With r2SCAN+U, we obtain for Ba12CoMo11O48 in C2 a bulk elastic modulus of 64 GPa. Calculations on MnO5Te in P2_1/c with r2SCAN+U yield a magnetization M of 0.00 μB/atom.